Computed values

splitting of SiH3SiHSiH3* into SiH3SiH* and SiH3* on the silicon-terminated (021) face of ZrSi2 (c the shortest axis, b the longest) | rev-vdW-DF2 (remark: not checked against measurements; a bond is so stretched that an adsorbate may be little more than its pieces) | reaction energy (each species adsorbed separately) -0.92 eV
hydroxylated (101) surface of α-cristobalite SiO2 with 4.9 single silanol groups nm⁻², etch step (*CH2)2(*O)SiF + CH3F(g) → (*CH2)(*O)SiF2 + *CH2(CH3) (CH3F breaking the Si-C back bond; CH2 in place of two of the site's O neighbours), in-plane supercell area: 1.63 nm2 | transition-state theory on rev-vdW-DF2//r²SCAN+rVV10 (remark: r2SCAN+rVV10 missed its lab check on barriers) | log10 of the rate of crossing the barrier in s⁻¹ (from the gas at 1 Torr, per free site, 25 °C) -47.9 | log10 of the rate of crossing the barrier in s⁻¹ (from the gas at 1 Torr, per free site, 250 °C) -26.6 | log10 of the rate of crossing the barrier in s⁻¹ (from the gas at 1 Torr, per free site, 600 °C) -15.0 | log10 of the rate constant of crossing the barrier in s⁻¹ (from the adsorbed state, 25 °C) -44.0 | log10 of the rate constant of crossing the barrier in s⁻¹ (from the adsorbed state, 250 °C) -20.2 | log10 of the rate constant of crossing the barrier in s⁻¹ (from the adsorbed state, 600 °C) -7.5
a-InGaZnO4, O atom (bonded to 1 In and 2 Ga; 3.62 Å from the defect) at interstitial H (charge -1; as H on metal; nearest metals Ga at 1.6 Å, Zn at 2.9 Å, Ga at 3.2 Å, In at 3.2 Å and Ga at 3.3 Å) | LAK on r²SCAN geometries (remark: such values missed their lab check; a learned potential made the glass; usually not the lowest form at this charge) | quadrupole coupling C_Q of ¹⁷O 4.54 MHz
monoclinic (P21/c) HfO2 with Al on 6.25% of the cation sites and compensating vacancies on 1.56% of the O sites, clamped to the polar phase's (111) plane at -2% biaxial strain, in its own lowest orientation, one quasi-random Hf30Al2O63 cell | r2SCAN (remark: not checked against measurements; the monoclinic phase is strongly distorted) | mean static permittivity (at fixed strain) 20.3 | static permittivity normal to the film (at fixed strain, with its long axis at about 55° to the film's normal, its twofold axis at about 55° to the film's normal and the normal within its acute angle) 18.8 | mean optical permittivity 4.45 | lowest principal static permittivity (at fixed strain) 14.5 | middle principal static permittivity (at fixed strain) 20.2 | highest principal static permittivity (at fixed strain) 26.3
freestanding ZrO2 membrane with (010) faces and 6 cation layers, derived from the antipolar orthorhombic Pbca polymorph, planes indexed in a 10.1 × 5.3 × 5.1 Å lattice, strained by -3% along both in-plane axes, bare surfaces | r²SCAN+rVV10 (remark: not checked against measurements) | spacing between cation layers 1 and 2 (counted from the surface, mean of both faces) 2.738 Å | spacing between cation layers 2 and 3 (counted from the surface, mean of both faces) 2.702 Å | spacing between cation layers 3 and 4 (counted from the surface, mean of both faces) 2.684 Å
aqueous conversion of [Ce(C2H3O2)(OH)(H2O)5]⁺ (distorted dodecahedral, doublet, ligand bound by 2 carboxyl O) to [Ce(C2H3O2)(OH)(H2O)4]⁺ (pentagonal bipyramidal, doublet, ligand bound by 2 carboxyl O), balanced by liquid water; ligand, in any protonation state: acetate | PBE0-D3(BJ)/SMD//B3LYP-D4 with no outer waters (remark: not checked against measurements) | standard Gibbs energy change at 25 °C -4.2 kJ/mol
the gas-phase dissociative electron attachment e⁻ + AlMe(OiPr) → AlMe + OiPr⁻ | CCSD(T)//ωB97X-D3(BJ) (remark: not checked against measurements) | thermochemical threshold energy at 0 K 1.63 eV
interstitial hydrogen near the interface between amorphous SiO2 and the underlying amorphous InGaZnO4, 0.6 Å deep in the amorphous InGaZnO4 measured from interface #2, number of O bonds 1 for charge +1 e and 1 for charge -1 e | r2SCAN (remark: one site in one model; shallow levels aren't counted; its depth differs with its charge) | stable charge across the gap of amorphous InGaZnO4 1 e
MoO(CH2CHCH2) on the (110) surface of molybdenum precovered with 10.7 oxygen atoms per nm², periodic surface cell of 1.12 square nanometres | rev-vdW-DF2 (remark: the layer rearranges into a higher form than its reference, and a lower one may exist; the layer has a lower arrangement that the search missed) | net Bader charge on the adsorbate -0.39 e | work function change on adsorption -0.81 eV | highest harmonic wavenumber of the adsorbate 3115 cm-1
the aqueous reaction H3PO4 + GaCl2(NH2)(H2O) → NH3 + P(O)(OH)2(OGaCl2(H2O)), undissociated molecules at 1 mol/L in pure water, no explicit solvent | LC-ωPBE-D3(BJ)/SMD//B3LYP-D4 (remark: checked against only a few measurements) | Gibbs energy of reaction at 25 °C 22.8 kJ/mol
tetragonal MoSi2 (molybdenum disilicide) (space group No. 139), C11b, uniaxial strain ⊥ (100), transverse lattice vectors fixed | r2SCAN (remark: past the first instability in r2SCAN) | true tensile stress (at 18% tensile strain) 44.2 GPa | true tensile stress (at 21% tensile strain) 45.5 GPa | true tensile stress (at 24% tensile strain) 44.5 GPa
1L-SnSe in the SnS-type phase, at -2% biaxial strain, uniform polarization reversal at fixed lattice, s is the path length over all atoms | r²SCAN+rVV10 (remark: not checked against measurements) | polar displacement of the metals along the armchair axis at s = 0.08 Å 0.26 Å | polar displacement of the metals along the armchair axis at s = 0.15 Å 0.21 Å | polar displacement of the metals along the armchair axis at s = 0.23 Å 0.15 Å | polar displacement of the metals along the armchair axis at s = 0.31 Å 0.08 Å | polar displacement of the metals along the armchair axis at s = 0.39 Å 0.00 Å
silicon–carbon bond cleavage by the F⁻ ion in water for SiC or SiCO modeled as the cluster Si(OH)3-CH2SiH3, explicit solvation by 2 further H2O, 1 mol dm⁻³ etchant, by an associative mechanism | ωB97M-V/SMD//B3LYP-D4 (remark: this method missed its lab check) | electronic energy of the reactant complex relative to the separated reactants -67.2 kJ/mol | electronic energy of the first transition state relative to the separated reactants (Si-F forms) -26.4 kJ/mol | electronic energy of the intermediate relative to the separated reactants (adduct) -45.6 kJ/mol | electronic energy of the second transition state relative to the separated reactants (Si-C breaks and H transfer) 62.7 kJ/mol | electronic energy of the product complex relative to the separated reactants -118.2 kJ/mol
single Ni adatom on 1 ML pseudomorphic Ni/Co(0001) | r²SCAN+rVV10 (remark: not checked against measurements; the added element's arrangement is assumed) | hopping diffusion barrier in the easiest direction 0.074 eV
W(110) (clean surface), bis(diethylamino)silane adsorbed on a full inhibitor layer of (dimethylamino)trimethylsilane (bound by SiMe3(NMe2) → SiC5H14N* + ½ H2; 2.0 per nm²), less one molecule per cell,, 1.48 nm² periodic slab model | transition-state theory on rev-vdW-DF2//r²SCAN+rVV10 (remark: not checked against measurements; with estimated vibrations) | Arrhenius activation energy of molecular desorption (250 °C) 3.21 eV | log10 of the rate constant of molecular desorption in s⁻¹ (150 °C) -17.8 | log10 of the rate constant of molecular desorption in s⁻¹ (250 °C) -10.5 | log10 of the rate constant of molecular desorption in s⁻¹ (350 °C) -5.5
surface reaction cyclo[CH2CH2CH2CH2CH](ads) → cyclo[CH2CH2CH2CHCH](ads) + H(ads) on NiSi(111) with mixed Ni/Si termination | RPBE//rev-vdW-DF2 (remark: not checked against measurements) | reaction energy (each species adsorbed separately) -0.03 eV
amorphous In-Ga-Zn oxide (In:Ga:Zn = 2:1:2), In atom (neighbours O at 2.10, 2.10, 2.19, 2.20, 2.23 and 2.31 Å; nearest metal Ga at 3.04 Å; 4.02 Å from the defect) at an O vacancy (charge +1; the missing O was bonded to 2 Ga and 1 Zn; nearest metals Ga at 1.6 Å, Ga at 1.9 Å, Zn at 2.1 Å, Zn at 3.0 Å and In at 3.2 Å) | r2SCAN (remark: not checked against measurements; a learned potential made the glass; this method's Ga and In couplings were 30 to 70% too small in two measured radicals; the isotropic part lacks core polarization; this form is never the stable one in HSE06) | isotropic ¹¹⁵In hyperfine coupling 27.9 MHz | principal ¹¹⁵In hyperfine value (smallest in size) 26.9 MHz | principal ¹¹⁵In hyperfine value (middle in size) 27.7 MHz | principal ¹¹⁵In hyperfine value (largest in size) 29.2 MHz
sapphire (alumina), Cu_i defect, charge +3, spin 1, about S6 symmetry, nucleus: Cu with 6 O at 1.92 Å, part of the defect and with the most spin | DD-PBE0 on HSE06 geometries (remark: not checked against measurements) | quadrupole coupling eQVzz/h of ⁶³Cu 0.34 MHz
4H-SiC (space group P63mc), interstitial H | r2SCAN | distance from the H atom to its nearest neighbour, C (charge +1) 1.12 Å
clean Si(001)-(2×1) surface, band of the twist of SiH2 bonded to two Si (mixed with the motion of the slab's own bonds; one mode per cell) at the reacting site after the step SiH2(g) → SiH2* (at the two atoms of one dimer (bare Si and bare Si)), slab model with a cell area of 2.4 nm² | r²SCAN+rVV10 (remark: not checked against measurements; this method's intensities are noisy on Si and Ge, and weak ones by twofold or more; the product may have lower forms) | infrared intensity (per cell, field normal to the surface) 0.0 km/mol
cubic C (carbon) (space group No. 227), H_i–Si_C, charge -1, C3v symmetry, local vibrational mode: the 2nd highest of 2, 2-fold degenerate | r2SCAN | share of the mode's kinetic energy (on the defect's H) 0.94
tetragonal (P42/nmc) Hf0.5Zr0.5O2 with La on 12.5% of the cation sites and Ta on 12.5% of the cation sites, stress-free, one quasi-random Hf12Zr12La4Ta4O64 cell | PBEsol (remark: not checked against measurements; the tetragonal cell is distorted, and is tetragonal only on average) | mean optical permittivity 5.38
monoclinic HfZrO4 (HZO) (space group No. 7), Si_Hf–N_O, atomically ordered alloy, global-minimum geometry for each charge state q | r2SCAN (remark: the supercell may bias an open shell's anisotropy; not checked against measurements) | slope of the formation energy with tensile biaxial strain in the (001) plane (charge +2, Fermi level at the valence band top) -80 meV/% | slope of the formation energy with tensile strain under uniaxial stress along [100] (charge +2, Fermi level at the valence band top) -106 meV/%
η2-AlCu | TASK (remark: not checked against measurements) | ballistic conductance per area (across the (111) plane) 0.621 ×10¹⁵ S/m² | ballistic conductance per area (mean over all planes) 0.601 ×10¹⁵ S/m²